non-crystalline In-Si-Sn-W-O (cation ratio In:Si:Sn:W = 67:14:12:7) / r2SCAN (remark: a learned potential made the glass) / static dielectric constant 14.1
amorphous Si18Ge17Te65 / r2SCAN (remark: a learned potential made the glass) / static dielectric constant 15.5
amorphous Si52B35Al13 oxide / r2SCAN (remark: a learned potential made the glass) / static dielectric constant 3.98
non-crystalline ITO (Sn:In = 78:22) / r2SCAN (remark: a learned potential made the glass) / static dielectric constant 15.2
non-crystalline Ta-La-O (cation ratio Ta:La = 57:43) / r2SCAN (remark: a learned potential made the glass) / static dielectric constant 20.3
non-crystalline La25.9Hf13.9O46.9N13.2 / r2SCAN (remark: a learned potential made the glass) / static dielectric constant 26.7
non-crystalline indium-silicon-tellurium (12 at.% In, 35 at.% Si and 53 at.% Te) / r2SCAN (remark: a learned potential made the glass) / static dielectric constant 13.1
non-crystalline Si27.9B7.9O57.1N7.1 / r2SCAN (remark: a learned potential made the glass) / static dielectric constant 3.93
non-crystalline Mg/La-doped HfO2 (19 cation % Mg and 5 cation % La) / r2SCAN (remark: a learned potential made the glass) / static dielectric constant 18.9
non-crystalline (Zr0.55Ti0.45)O2 / r2SCAN (remark: a learned potential made the glass) / static dielectric constant 25.2
non-crystalline Sn-In-Ga-Zn-O (cation ratio Sn:In:Ga:Zn = 33:30:20:17) / r2SCAN (remark: a learned potential made the glass) / static dielectric constant 13.7
non-crystalline (In0.95Al0.05)2O3 / r2SCAN (remark: a learned potential made the glass) / static dielectric constant 16.1